DFT results

## BaMnPBi in I4/mmm
DFT-PBE results
total magnetic moment per atom: 0.0 μ_B/atom

## Ru3Co5 in Pmm2, #25
DFT-PBEsol results
total magnetic moment per atom: 0.8 μ_B/atom